Relaxed structures from a DFT study of a Si vacancy near the interface of HfO2 on Si(001)

They can include metastable forms and reference structures, such as a clean host or a free molecule. Learned potentials proposed many of the starting structures, and made any amorphous part.

A periodic cell (H4Hf39O90Si103, charge +2), relaxed in r2SCAN:
236
Lattice="10.8885 0 0 0 10.8885 0 -0.3885 -0.5417 31.6355" pbc="T T T"
O 7.242 9.982 0.133
O 1.235 4.15 0.285
Si 6.014 0.254 0.418
Si 0.314 10.079 0.444
Si 2.411 3.017 0.54
Si 10.865 5.149 0.646
O 4.648 10.288 0.656
Si 6.076 5.148 0.778
Si 2.096 8.489 0.765
Si 7.641 3.299 0.918
O 9.785 9.372 0.972
Si 8.192 9.313 1.376
Si 1.191 1.217 1.694
Si 4.068 4.173 1.862
Si 1.125 6.766 1.939
Si 3.869 9.497 1.892
Si 7 7.081 1.958
Si 9.423 4.11 2.115
Si 6.717 1.539 2.166
Si 2.618 0.083 3.232
Si 10.781 2.57 3.217
Si 5.308 8.157 3.228
Si 2.629 5.439 3.258
Si 7.963 10.805 3.293
Si 5.217 2.801 3.392
Si 8.125 5.572 3.404
Si 0.063 7.918 3.621
Si 9.425 1.246 4.602
Si 1.24 4.022 4.567
Si 3.954 6.806 4.624
Si 1.271 9.606 4.641
Si 3.896 1.399 4.706
Si 6.677 4.146 4.661
Si 6.572 9.536 4.671
Si 9.369 6.837 4.869
Si 8.037 2.674 5.932
Si 5.264 0.019 6.034
Si 10.751 -0.022 6.044
Si 2.551 2.747 6.045
Si -0.065 5.378 6.024
Si 5.3 5.466 6.032
Si 2.596 8.146 6
Si 7.961 8.241 6.082
Si 9.381 4.037 7.324
Si 1.198 1.371 7.381
Si 6.665 1.367 7.36
Si 3.934 4.098 7.389
Si 1.242 6.787 7.383
Si 6.639 6.828 7.396
Si 3.919 9.535 7.374
Si 9.373 9.541 7.417
Si 2.556 -0.003 8.712
Si 5.299 2.718 8.727
Si 10.73 2.721 8.729
Si 8.03 5.429 8.672
Si 10.73 8.141 8.73
Si 5.267 8.168 8.739
Si 8.007 0.015 8.758
Si 2.588 5.442 8.773
Si 6.676 4.101 10.047
Si 3.909 1.345 10.071
Si 9.378 1.379 10.095
Si 1.199 4.065 10.106
Si 3.951 6.803 10.123
Si 9.372 6.76 10.078
Si 1.217 9.515 10.064
Si 6.622 9.523 10.095
Si -0.122 0.007 11.406
Si 5.241 -0.009 11.445
Si 8.03 2.772 11.417
Si 5.32 5.411 11.447
Si 7.957 8.094 11.412
Si 2.568 8.167 11.438
Si 2.561 2.691 11.458
Si 10.733 5.424 11.468
Si 9.359 9.503 12.635
Si 6.591 1.451 12.689
Si 3.953 4.043 12.793
Si 1.253 6.774 12.789
Si 3.895 9.506 12.839
Si 1.208 1.338 12.85
Si 9.375 4.079 12.855
Si 6.637 6.738 12.867
Si 7.986 0.049 13.851
Si 10.694 8.156 13.998
Si 2.563 -0.013 14.24
Si -0.12 2.739 14.216
Si 5.293 2.714 14.204
Si 2.652 5.411 14.163
Si 5.218 8.091 14.182
Si 7.999 5.373 14.269
Si 6.68 9.592 15.187
Si 9.229 1.342 15.327
Si 9.48 6.769 15.447
Si 1.138 9.427 15.45
Si 3.987 1.307 15.616
Si 1.315 4.076 15.583
Si 6.608 4.035 15.698
Si 3.927 6.742 15.687
Si 8.118 8.341 16.448
Si 10.349 -0.261 16.536
Si 0.343 5.87 16.747
Si 1.978 7.63 16.693
Si 5.566 -0.032 16.798
Si 7.688 2.281 16.855
Si 2.938 2.954 16.944
Si 5.13 5.233 17.16
O 9.196 9.504 17.189
O 6.664 1.069 17.385
O 7.002 7.668 17.384
O 4.001 4.067 17.609
O 10.614 0.458 18.006
H 8.426 2.798 18.033
O 5.007 9.859 18.021
H 2.126 8.079 18.095
O -0.036 5.42 18.259
O 2.477 2.243 18.359
O 5.679 5.842 18.601
Hf 5.945 7.96 19.059
Hf 9.262 10.202 19.235
O 7.685 9.012 19.443
Hf 1.015 1.375 19.464
O 1.652 10.256 19.495
O 3.828 7.8 19.589
O 5.954 3.239 19.698
Hf 3.616 9.918 19.69
O 10.605 2.829 19.831
O 8.488 6.157 19.802
O 8.103 0.836 19.883
Hf 10.038 4.829 19.943
O 4.485 0.923 20.107
Hf 4.061 3.074 20.195
O 10.143 8.685 20.164
Hf 6.769 4.935 20.445
O 2.507 4.414 20.452
O 8.454 3.743 20.649
O 5.394 9.473 20.625
O 10.494 0.335 20.759
Hf 6.36 0.431 20.858
O 6.484 7.195 20.931
Hf 3.185 6.434 21.036
O 2.177 1.888 21.064
O 4.788 5.007 21.132
Hf 8.464 7.802 21.116
Hf 9.152 1.97 21.345
Hf 0.817 9.505 21.427
O 0.346 5.215 21.469
O 1.441 7.561 21.549
O 2.864 10.056 21.626
O 7.567 9.817 21.881
O 7.185 1.85 22.095
Hf 1.571 3.679 22.199
O 4.349 2.679 22.259
O 4.168 7.457 22.35
O 9.079 6.215 22.355
O 10.61 2.75 22.548
O 6.862 4.802 22.526
O 10.02 8.58 22.65
Hf 5.634 8.663 22.592
Hf 3.37 0.825 22.709
O 5.361 0.051 22.75
O 2.963 5.207 22.895
Hf 0.104 6.656 22.967
O 9.16 0.703 23.266
Hf 4.979 4.422 23.265
O 7.455 7.942 23.347
O 0.778 10.354 23.329
O 2.01 2.078 23.571
Hf 8.645 9.684 23.65
Hf 0.171 1.358 24.032
Hf 6.716 1.529 24.023
O 0.774 4.932 23.992
Hf 7.763 5.964 23.959
O 1.553 7.563 24.32
O 3.129 10.395 24.311
O 5.63 6.021 24.413
O 5.099 8.569 24.64
O 6.21 3.316 24.676
O 9.867 6.642 24.809
O 6.822 -0.296 24.917
O 4.731 1.382 24.931
Hf 2.566 5.795 24.893
O 3.678 4.085 25.054
O 8.547 4.449 25.089
Hf 1.528 9.444 25.142
O 8.25 1.721 25.544
O 0.235 2.776 25.462
O 8.977 9.492 25.628
Hf 4.711 10.332 25.577
Hf 10.465 4.688 25.713
O 0.691 0.309 25.762
O 7.53 6.869 25.943
Hf 5.556 7.181 26.09
Hf 4.407 2.81 26.431
O 1.345 5.482 26.464
O 3.588 6.679 26.454
O 3.074 9.29 26.537
Hf 7.574 3.469 26.609
Hf 9.315 7.605 26.571
Hf 7.94 0.094 26.722
O 0.283 8.555 26.85
O 5.694 4.441 26.866
O 6.082 9.15 26.936
O 6.436 1.818 27.18
Hf 0.395 1.791 27.267
O 2.419 2.696 27.312
O 9.636 3.304 27.255
O 4.187 0.551 27.425
O 9.847 5.869 27.473
O 9.726 0.413 27.723
Hf 2.176 6.489 28.048
O 8.715 8.645 28.295
O 1.353 0.133 28.413
O 5.939 6.93 28.355
Hf 3.001 9.9 28.394
Hf -0.227 9.696 28.538
O 7.67 4.288 28.593
O 7.173 -0.082 28.66
O 4.644 2.944 28.747
O 3.545 5.276 28.824
Hf 6.58 8.818 28.813
Hf 5.491 1.033 28.923
Hf 5.702 4.922 28.873
O 1.926 8.311 28.906
Hf 9.965 4.463 28.976
O 0.404 2.839 29.053
O 1.047 5.226 29.128
Hf 2.406 3.514 29.152
O 4.82 9.723 29.307
O -0.305 9.786 30.497
O 2.676 2.273 30.699
O 5.554 4.935 30.836
O 5.473 0.802 30.886
O 9.705 4.97 30.902
H 2.204 7.403 31.111
H 7.653 2.384 31.163

A periodic cell (H4Hf39O90Si103), relaxed in r2SCAN:
236
Lattice="10.8885 0 0 0 10.8885 0 -0.3885 -0.5417 31.6355" pbc="T T T"
O 1.234 4.171 0.269
Si 5.922 0.203 0.374
Si 0.264 10.081 0.412
O 9.607 9.468 0.516
Si 2.381 3.01 0.557
O 4.545 10.261 0.624
Si 10.871 5.18 0.685
Si 6.052 5.115 0.802
Si 1.987 8.425 0.787
Si 7.607 3.257 0.908
Si 8.141 9.276 1.224
Si 1.156 1.19 1.706
Si 4.032 4.161 1.882
Si 6.999 7.051 1.94
Si 3.785 9.457 1.876
Si 6.708 1.461 2.123
Si 9.399 4.081 2.093
Si 0.985 6.803 2.067
Si 10.757 2.549 3.219
Si 2.562 5.453 3.23
Si 5.284 8.122 3.189
Si 7.996 10.722 3.179
Si 2.544 0.008 3.258
Si 10.493 8.247 3.321
Si 5.205 2.741 3.354
Si 8.136 5.558 3.42
Si 9.41 1.17 4.563
Si 1.237 3.99 4.562
Si 6.679 4.09 4.625
Si 3.945 6.763 4.606
Si 1.192 9.436 4.59
Si 6.608 9.477 4.608
Si 3.887 1.332 4.673
Si 9.46 6.826 4.819
Si 8.042 2.622 5.9
Si 10.765 -0.092 5.991
Si 5.288 -0.04 5.983
Si 2.553 2.693 6.016
Si 10.799 5.342 6.005
Si 5.3 5.413 5.995
Si 2.591 8.128 5.96
Si 7.978 8.152 6.026
Si 1.191 1.312 7.345
Si 6.667 1.319 7.328
Si 9.394 3.983 7.303
Si 1.252 6.743 7.348
Si 3.937 9.475 7.335
Si 3.934 4.051 7.363
Si 6.642 6.78 7.364
Si 9.364 9.493 7.37
Si 8.036 5.382 8.642
Si 2.572 -0.049 8.671
Si 8.013 -0.034 8.727
Si 5.305 2.674 8.699
Si 10.732 2.667 8.707
Si 2.59 5.406 8.746
Si 5.279 8.124 8.715
Si 10.734 8.101 8.691
Si 3.913 1.303 10.045
Si 6.684 4.06 10.025
Si 9.38 6.722 10.048
Si 1.226 9.475 10.031
Si 9.385 1.33 10.075
Si 1.204 4.024 10.08
Si 3.958 6.762 10.101
Si 6.631 9.478 10.075
Si -0.109 -0.033 11.387
Si 5.251 -0.046 11.424
Si 2.57 2.656 11.436
Si 8.041 2.733 11.398
Si 5.33 5.375 11.428
Si 10.742 5.39 11.445
Si 2.576 8.132 11.417
Si 7.973 8.058 11.394
Si 9.371 9.468 12.623
Si 6.599 1.417 12.676
Si 1.218 1.307 12.834
Si 3.959 4.011 12.778
Si 9.384 4.048 12.839
Si 1.258 6.746 12.774
Si 6.648 6.706 12.849
Si 3.902 9.475 12.824
Si 7.998 0.019 13.841
Si 10.706 8.132 13.993
Si 2.574 -0.039 14.231
Si -0.106 2.712 14.203
Si 5.303 2.689 14.195
Si 2.661 5.384 14.15
Si 5.232 8.064 14.169
Si 8.011 5.349 14.258
Si 6.691 9.568 15.186
Si 9.243 1.317 15.317
Si 9.487 6.75 15.445
Si 1.147 9.407 15.449
Si 3.995 1.289 15.616
Si 1.325 4.056 15.58
Si 6.616 4.018 15.692
Si 3.938 6.718 15.676
Si 10.364 -0.274 16.542
Si 8.134 8.328 16.456
Si 0.351 5.853 16.743
Si 1.992 7.608 16.688
Si 5.579 -0.046 16.794
Si 7.701 2.264 16.841
Si 2.952 2.945 16.945
Si 5.144 5.225 17.166
O 9.209 9.494 17.206
O 6.679 1.053 17.385
O 7.026 7.667 17.412
O 4.018 4.054 17.624
O 10.627 0.454 18.013
H 8.437 2.782 18.022
O 5.021 9.855 18.032
H 2.147 8.047 18.093
O -0.03 5.422 18.265
O 2.477 2.25 18.366
O 5.685 5.846 18.61
Hf 5.956 7.974 19.071
Hf 9.267 10.216 19.246
Hf 1.02 1.392 19.475
O 7.692 9.028 19.463
O 1.665 10.272 19.515
O 3.839 7.821 19.612
O 5.965 3.25 19.743
Hf 3.631 9.941 19.704
O 10.604 2.844 19.832
O 8.503 6.18 19.832
O 8.11 0.853 19.9
Hf 10.049 4.848 19.956
O 4.492 0.95 20.106
Hf 4.065 3.099 20.219
O 10.145 8.708 20.194
O 2.512 4.445 20.476
Hf 6.777 4.96 20.469
O 5.406 9.504 20.642
O 8.464 3.767 20.67
O 10.502 0.355 20.769
Hf 6.362 0.469 20.876
O 6.49 7.216 20.943
O 2.179 1.914 21.079
Hf 3.2 6.464 21.064
Hf 8.464 7.831 21.148
O 4.794 5.036 21.15
Hf 9.163 1.989 21.358
Hf 0.831 9.532 21.447
O 0.346 5.245 21.488
O 1.45 7.588 21.57
O 2.885 10.079 21.64
O 7.566 9.849 21.903
O 7.201 1.875 22.119
Hf 1.582 3.716 22.227
O 4.346 2.712 22.28
O 9.083 6.254 22.389
O 4.183 7.494 22.376
O 6.866 4.846 22.548
O -0.268 2.781 22.552
Hf 5.637 8.713 22.626
Hf 3.366 0.85 22.736
O 10.031 8.623 22.687
O 5.359 0.091 22.759
O 2.974 5.246 22.92
Hf 0.109 6.687 22.997
O 9.185 0.724 23.273
Hf 4.989 4.462 23.302
O 0.823 10.403 23.327
O 7.455 7.976 23.363
O 2.019 2.121 23.592
Hf 8.64 9.72 23.682
Hf 0.179 1.391 24.046
O 0.784 4.969 24.013
Hf 7.762 5.999 23.997
Hf 6.721 1.567 24.052
O 1.569 7.601 24.333
O 3.152 10.435 24.342
O 5.634 6.062 24.456
O 6.222 3.361 24.678
O 5.113 8.614 24.68
O 9.873 6.674 24.836
O 6.823 -0.27 24.92
Hf 2.586 5.838 24.926
O 4.747 1.423 24.965
O 3.684 4.121 25.08
O 8.55 4.481 25.113
Hf 1.542 9.477 25.169
O 0.235 2.815 25.468
O 8.238 1.736 25.562
Hf 4.729 10.378 25.626
Hf 10.467 4.728 25.744
O 8.966 9.521 25.652
O 0.678 0.339 25.759
O 7.54 6.908 25.965
Hf 5.58 7.256 26.151
Hf 4.397 2.845 26.481
O 1.355 5.528 26.48
O 3.608 6.719 26.482
Hf 7.577 3.491 26.638
Hf 9.323 7.644 26.609
O 3.088 9.329 26.559
Hf 7.913 0.098 26.769
O 0.292 8.591 26.827
O 5.7 4.461 26.894
O 6.135 9.223 26.998
O 6.44 1.84 27.205
Hf 0.387 1.832 27.281
O 2.414 2.748 27.333
O 9.637 3.344 27.263
O 4.181 0.6 27.448
O 9.852 5.908 27.497
O 9.711 0.462 27.728
Hf 2.183 6.516 28.08
O 8.742 8.7 28.325
O 1.362 0.191 28.358
O 5.966 6.995 28.402
Hf 2.991 9.942 28.42
Hf -0.215 9.747 28.539
O 7.677 4.323 28.605
O 7.175 -0.036 28.731
O 4.638 2.978 28.758
Hf 5.707 4.971 28.906
O 3.553 5.311 28.85
O 1.914 8.352 28.891
Hf 5.477 1.073 28.963
Hf 9.963 4.494 29.017
Hf 6.599 8.88 28.968
O 0.394 2.868 29.062
O 1.047 5.255 29.139
Hf 2.395 3.542 29.196
O 4.806 9.75 29.304
O -0.121 9.905 30.454
O 2.647 2.273 30.698
O 5.549 4.914 30.844
O 5.332 0.816 30.896
O 9.709 4.989 30.915
H 7.586 2.372 31.126
H 2.103 7.363 31.118
O 6.71 9.371 31.545

A periodic cell (H4Hf39O90Si103, charge -1, net moment 1 μB), relaxed in r2SCAN:
236
Lattice="10.8885 0 0 0 10.8885 0 -0.3885 -0.5417 31.6355" pbc="T T T"
O 1.25 4.203 0.32
Si 2.491 3.145 0.582
Si 0.014 5.234 0.651
Si 2.34 8.444 0.737
Si 5.59 10.76 0.676
Si 7.479 3.258 0.824
Si 5.949 5.133 0.759
Si 7.361 9.071 0.787
Si 1.363 1.325 1.677
O 8.449 9.838 1.826
Si 4.055 4.239 1.935
Si 1.143 6.867 1.942
Si 6.785 6.995 1.941
Si 6.566 1.483 2.049
Si 9.355 4.083 1.967
Si 3.979 9.579 1.955
Si 10.764 2.58 3.116
Si 7.965 10.826 3.106
Si 2.639 0.1 3.254
Si 2.587 5.515 3.256
Si 8.104 5.572 3.318
Si 5.265 8.144 3.312
Si 5.224 2.812 3.386
Si 10.783 8.155 3.394
Si 9.417 1.233 4.495
Si 1.22 4.03 4.509
Si 6.696 4.155 4.627
Si 6.664 9.527 4.601
Si 1.266 9.593 4.609
Si 3.929 1.397 4.707
Si 3.911 6.816 4.678
Si 9.429 6.841 4.735
Si 8.057 2.667 5.873
Si 5.326 0.003 5.98
Si 10.748 -0.011 5.974
Si 2.545 2.751 5.994
Si 10.798 5.392 5.957
Si 5.304 5.459 6.008
Si 2.575 8.197 5.998
Si 8.015 8.2 6.004
Si 1.197 1.368 7.329
Si 6.693 1.363 7.318
Si 9.404 4.03 7.275
Si 1.231 6.787 7.338
Si 6.665 6.828 7.345
Si 3.961 9.531 7.336
Si 3.935 4.088 7.354
Si 9.389 9.532 7.357
Si 8.046 5.422 8.623
Si 2.58 0.002 8.654
Si 8.027 0 8.713
Si 5.31 2.707 8.684
Si 10.74 2.717 8.689
Si 2.59 5.447 8.726
Si 10.736 8.14 8.693
Si 5.298 8.165 8.702
Si 3.92 1.339 10.036
Si 6.689 4.098 10.001
Si 9.378 6.757 10.041
Si 1.24 9.516 10.011
Si 9.395 1.367 10.054
Si 1.21 4.064 10.066
Si 3.966 6.8 10.075
Si 6.641 9.517 10.065
Si -0.102 -0.001 11.366
Si 5.25 -0.021 11.411
Si 2.571 2.689 11.42
Si 8.04 2.763 11.372
Si 5.334 5.409 11.403
Si 10.745 5.421 11.431
Si 7.975 8.092 11.386
Si 2.585 8.168 11.393
Si 9.384 9.498 12.609
Si 6.604 1.441 12.651
Si 3.965 4.044 12.749
Si 1.264 6.782 12.746
Si 1.221 1.331 12.816
Si 9.387 4.069 12.816
Si 6.648 6.737 12.833
Si 3.903 9.496 12.814
Si 8.008 0.049 13.82
Si 10.712 8.151 13.982
Si 2.667 5.423 14.112
Si 2.562 -0.027 14.217
Si -0.107 2.729 14.185
Si 5.292 2.701 14.157
Si 8.017 5.372 14.228
Si 5.235 8.088 14.161
Si 6.703 9.596 15.158
Si 9.258 1.321 15.315
Si 9.49 6.764 15.429
Si 1.33 4.096 15.525
Si 1.141 9.419 15.454
Si 3.983 1.303 15.582
Si 6.617 4.022 15.629
Si 3.939 6.727 15.66
Si 8.118 8.329 16.437
Si 10.332 10.59 16.564
Si 0.355 5.861 16.734
Si 1.999 7.616 16.683
Si 5.573 -0.023 16.757
Si 7.701 2.287 16.807
Si 2.921 2.958 16.896
Si 5.154 5.196 17.114
O 9.183 9.475 17.198
O 6.656 1.099 17.338
O 6.968 7.62 17.302
O 4.038 4.013 17.575
O 10.578 0.417 18.024
H 8.402 2.825 17.998
O 5.02 9.868 17.952
H 2.173 8.043 18.088
O -0.004 5.399 18.237
O 2.346 2.317 18.282
O 5.739 5.742 18.543
Hf 5.982 7.969 19.027
Hf 9.218 10.214 19.309
O 7.722 8.944 19.372
Hf 0.99 1.384 19.454
O 1.681 10.282 19.514
O 3.921 7.869 19.566
Hf 3.687 9.98 19.691
O 10.561 2.819 19.766
O 8.555 6.113 19.808
O 8.065 0.882 19.877
O 4.33 1.044 19.897
O 5.973 2.994 20.015
Hf 10.096 4.835 19.967
Hf 3.935 3.147 20.201
O 10.121 8.717 20.274
Hf 6.826 4.929 20.446
O 2.483 4.537 20.469
O 5.505 9.716 20.609
O 8.494 3.748 20.668
O 6.518 7.105 20.748
O 10.481 0.356 20.758
Hf 6.23 0.888 20.765
O 2.087 1.951 21.052
O 4.814 5.037 21.05
Hf 3.352 6.606 21.135
Hf 8.386 7.833 21.157
Hf 9.2 1.977 21.382
Hf 0.871 9.554 21.445
O 0.349 5.269 21.517
O 1.536 7.619 21.561
O 2.968 10.031 21.607
O 7.678 9.837 21.834
O 7.292 1.909 22.194
O 4.062 2.839 22.223
Hf 1.653 3.795 22.264
O 4.423 7.662 22.332
O 9.134 6.319 22.378
O -0.23 2.824 22.53
O 6.891 4.884 22.5
O 5.225 0.425 22.642
Hf 3.171 0.822 22.749
O 10.221 8.712 22.825
Hf 5.72 9.098 22.756
O 3.039 5.411 22.913
Hf 0.16 6.746 22.98
O 1.104 -0.215 23.171
Hf 5 4.493 23.225
O 7.434 7.939 23.237
O 9.259 0.744 23.33
O 2.042 2.256 23.659
Hf 8.655 9.745 23.69
O 0.864 5.016 24.025
Hf 7.828 5.984 23.987
Hf 6.748 1.448 24.098
Hf 0.214 1.462 24.052
O 1.637 7.705 24.331
O 5.919 3.2 24.448
O 6.752 10.325 24.352
O 3.264 -0.256 24.515
O 5.703 5.991 24.482
O 9.918 6.62 24.805
O 4.975 8.606 24.763
Hf 2.621 5.963 24.922
O 3.646 4.21 25.071
O 8.544 4.384 25.156
Hf 1.644 9.528 25.302
O 0.27 2.823 25.523
O 0.616 0.323 25.724
O 5.144 1.262 25.655
O 8.025 1.513 25.697
Hf 10.508 4.75 25.734
O 8.896 9.564 25.676
O 7.629 6.975 25.833
Hf 4.672 10.233 25.996
Hf 5.666 7.244 26.088
Hf 4.408 2.977 26.391
O 1.397 5.613 26.493
O 3.672 6.774 26.481
Hf 9.376 7.707 26.549
O 0.334 8.602 26.732
Hf 7.779 3.309 26.826
O 3.002 9.417 26.788
O 5.925 4.241 26.861
O 6.239 9.21 26.988
Hf 7.994 -0.096 27.205
Hf 0.481 1.752 27.341
O 2.516 2.66 27.312
O 9.759 3.336 27.325
O 9.888 5.927 27.478
O 9.773 0.451 27.89
O 7.059 1.735 27.909
O 4.409 0.281 28.056
Hf 2.281 6.608 28.064
O 6.165 6.753 28.154
O 8.852 8.802 28.202
O 1.376 0.136 28.342
Hf -0.08 9.638 28.607
O 4.732 2.969 28.734
O 7.815 4.323 28.715
O 3.662 5.299 28.721
Hf 5.825 4.888 28.868
O 1.684 8.351 28.946
Hf 10.088 4.555 29
O 7.026 -0.374 29.06
O 0.528 2.9 29.076
Hf 2.511 3.584 29.131
O 1.175 5.298 29.134
Hf 6.513 8.545 29.112
Hf 3.069 9.901 29.052
Hf 5.659 1.156 29.275
O 4.587 8.638 29.408
O -0.275 9.779 30.575
O 2.324 -0.52 30.838
O 2.831 2.503 30.763
O 5.503 4.943 30.811
O 4.988 0.13 30.879
O 9.787 5.077 30.893
O 7.377 8.195 30.891
H 7.275 2.321 30.993
H 2.615 7.247 31.209
Si 0.96 9.919 31.62

A periodic cell (H4Hf39O90Si103), relaxed in r2SCAN:
236
Lattice="10.8885 0 0 0 10.8885 0 -0.3885 -0.5417 31.6355" pbc="T T T"
O 1.245 4.192 0.335
Si 2.495 3.139 0.571
Si -0.003 5.206 0.64
Si 5.96 5.133 0.749
Si 2.374 8.468 0.726
Si 5.636 10.775 0.679
Si 7.494 3.259 0.825
Si 7.397 9.074 0.793
Si 1.372 1.321 1.667
Si 4.064 4.237 1.918
Si 1.172 6.857 1.891
Si 6.793 6.993 1.935
Si 4.016 9.585 1.948
O 8.489 9.8 1.872
Si 9.36 4.072 1.98
Si 6.59 1.492 2.07
Si 10.776 2.572 3.116
Si 7.981 10.816 3.123
Si 2.674 0.115 3.23
Si 2.607 5.5 3.274
Si 8.104 5.564 3.305
Si 5.281 8.145 3.309
Si 5.233 2.821 3.389
Si 0.1 7.975 3.569
Si 9.427 1.238 4.502
Si 1.222 4.024 4.509
Si 6.698 4.163 4.635
Si 6.663 9.53 4.61
Si 1.29 9.652 4.619
Si 3.937 1.409 4.71
Si 3.922 6.822 4.676
Si 9.39 6.828 4.761
Si 8.056 2.668 5.874
Si 5.329 0.012 5.982
Si 10.742 0.003 5.997
Si 2.551 2.756 6.001
Si -0.069 5.385 5.969
Si 5.31 5.465 6.016
Si 2.577 8.179 6.008
Si 8.01 8.223 6.029
Si 1.2 1.383 7.341
Si 6.692 1.371 7.325
Si 9.391 4.038 7.277
Si 3.953 9.553 7.336
Si 3.936 4.097 7.36
Si 1.227 6.792 7.356
Si 6.662 6.836 7.355
Si 9.392 9.541 7.377
Si 8.042 5.43 8.633
Si 2.576 0.013 8.666
Si 8.023 0.012 8.723
Si 5.31 2.715 8.69
Si 10.739 2.731 8.693
Si 2.592 5.45 8.738
Si 10.735 8.147 8.709
Si 5.287 8.174 8.702
Si 3.92 1.349 10.043
Si 6.686 4.105 10.008
Si 1.239 9.524 10.022
Si 9.392 1.38 10.059
Si 1.206 4.071 10.075
Si 3.963 6.809 10.083
Si 9.375 6.763 10.051
Si 6.634 9.527 10.067
Si -0.105 0.01 11.37
Si 5.248 -0.013 11.418
Si 2.568 2.696 11.427
Si 8.037 2.771 11.38
Si 5.332 5.418 11.409
Si 10.742 5.428 11.44
Si 7.967 8.099 11.389
Si 2.583 8.176 11.401
Si 9.379 9.506 12.61
Si 6.601 1.448 12.656
Si 1.218 1.337 12.822
Si 3.962 4.052 12.753
Si 9.384 4.075 12.823
Si 6.645 6.744 12.839
Si 1.261 6.789 12.752
Si 3.901 9.503 12.82
Si 8.005 0.056 13.824
Si 10.706 8.158 13.984
Si 2.664 5.43 14.117
Si 2.558 -0.021 14.221
Si -0.111 2.736 14.19
Si 5.289 2.708 14.16
Si 8.013 5.378 14.233
Si 5.231 8.094 14.166
Si 6.7 9.602 15.16
Si 9.255 1.327 15.318
Si 9.486 6.77 15.431
Si 1.328 4.101 15.526
Si 1.137 9.424 15.454
Si 3.98 1.309 15.582
Si 6.614 4.028 15.632
Si 3.937 6.733 15.664
Si 8.112 8.333 16.441
Si 10.329 10.594 16.564
Si 0.353 5.866 16.735
Si 1.996 7.622 16.684
Si 5.568 -0.018 16.758
Si 7.697 2.292 16.811
Si 2.917 2.962 16.897
Si 5.151 5.2 17.116
O 9.179 9.478 17.194
O 6.65 1.105 17.336
O 6.959 7.624 17.299
O 4.035 4.016 17.571
O 5.012 9.872 17.947
O 10.575 0.419 18.022
H 8.399 2.83 18.001
H 2.17 8.053 18.088
O -0.007 5.4 18.234
O 2.344 2.314 18.279
O 5.737 5.744 18.544
Hf 5.98 7.969 19.033
Hf 9.218 10.213 19.308
O 7.723 8.942 19.371
Hf 0.989 1.382 19.455
O 1.676 10.279 19.511
O 3.918 7.865 19.563
Hf 3.681 9.977 19.688
O 10.559 2.818 19.766
O 8.551 6.111 19.804
O 8.063 0.878 19.874
O 4.327 1.039 19.898
O 5.972 2.991 20.009
Hf 10.092 4.832 19.965
Hf 3.937 3.143 20.202
O 10.121 8.713 20.269
Hf 6.825 4.926 20.445
O 2.482 4.532 20.468
O 5.502 9.71 20.603
O 8.491 3.746 20.666
O 10.479 0.354 20.758
Hf 6.228 0.881 20.761
O 6.516 7.105 20.753
O 2.087 1.947 21.053
O 4.813 5.032 21.051
Hf 3.347 6.601 21.13
Hf 8.389 7.829 21.155
Hf 9.196 1.975 21.38
Hf 0.868 9.548 21.442
O 0.347 5.263 21.513
O 1.532 7.614 21.559
O 2.963 10.028 21.604
O 7.669 9.833 21.836
O 7.286 1.907 22.189
O 4.068 2.829 22.224
Hf 1.649 3.788 22.259
O 4.416 7.658 22.328
O 9.13 6.311 22.374
O -0.233 2.818 22.529
O 6.888 4.875 22.501
O 5.225 0.416 22.641
Hf 3.172 0.817 22.744
Hf 5.718 9.088 22.749
O 10.21 8.703 22.816
O 3.037 5.404 22.909
Hf 0.155 6.741 22.974
O 1.099 -0.232 23.177
Hf 4.998 4.485 23.222
O 7.433 7.934 23.241
O 9.253 0.739 23.327
O 2.039 2.247 23.655
Hf 8.65 9.74 23.687
Hf 0.211 1.452 24.046
O 0.861 5.01 24.02
Hf 7.823 5.979 23.982
Hf 6.742 1.442 24.089
O 1.63 7.699 24.331
O 6.747 10.321 24.363
O 3.262 -0.268 24.511
O 5.921 3.197 24.46
O 5.697 5.985 24.479
O 9.914 6.614 24.801
O 4.974 8.594 24.762
Hf 2.618 5.957 24.912
O 3.641 4.202 25.062
O 8.542 4.377 25.148
Hf 1.644 9.524 25.292
O 0.265 2.813 25.519
O 5.138 1.255 25.648
O 0.614 0.314 25.724
O 8.023 1.508 25.692
Hf 10.506 4.74 25.722
O 8.897 9.554 25.675
O 7.624 6.96 25.838
Hf 4.677 10.225 25.983
Hf 5.661 7.234 26.085
Hf 4.408 2.973 26.377
O 1.393 5.596 26.485
O 3.666 6.763 26.48
Hf 9.372 7.696 26.542
O 0.335 8.593 26.738
Hf 7.773 3.305 26.808
O 3.007 9.407 26.785
O 5.918 4.244 26.859
O 6.24 9.204 26.991
Hf 7.988 -0.099 27.189
Hf 0.476 1.743 27.333
O 2.514 2.652 27.303
O 9.751 3.324 27.321
O 9.889 5.916 27.472
O 9.768 0.438 27.885
O 7.051 1.734 27.897
O 4.406 0.275 28.051
Hf 2.267 6.593 28.051
O 6.152 6.755 28.161
O 8.848 8.784 28.204
O 1.371 0.125 28.34
Hf -0.087 9.628 28.592
O 4.728 2.966 28.733
O 7.812 4.32 28.711
O 3.654 5.295 28.721
Hf 5.823 4.886 28.856
O 1.689 8.334 28.949
Hf 10.079 4.543 28.985
Hf 3.067 9.882 29.018
O 7.034 -0.372 29.056
O 0.524 2.89 29.072
Hf 2.508 3.577 29.114
O 1.168 5.286 29.135
Hf 6.536 8.547 29.108
Hf 5.658 1.153 29.258
O 4.616 8.674 29.441
O -0.267 9.771 30.574
O 2.347 -0.519 30.826
O 2.829 2.502 30.759
O 5.508 4.945 30.81
O 5.036 0.175 30.912
O 9.777 5.065 30.894
O 7.41 8.203 30.902
H 7.328 2.324 31.007
H 2.626 7.226 31.213
Si 0.979 9.925 31.592
